{"compound": "CdHg₂STe₂ (010)", "space_group": "Cmc2₁", "system": "d_slab = 7.7 Å", "method": "DFT (r2SCAN)", "E_vac − E_VBM [eV]": 5.4}
{"compound": "La3Pt2NiSn3", "space_group": "P-62m", "method": "r2SCAN+rVV10", "volume [Å^3/atom]": 23}